Calculated properties

When HCO adsorbed on Ir(111) precovered with 1.9 (EtCp) per nm² (1.61 nm² cell) is calculated with rev-vdW-DF2 (remark: this method missed its lab check on clean surfaces; the clean surface's cell may differ in width), the shift in adsorption energy vs. the clean surface (positive if weaker) is 0.11 eV.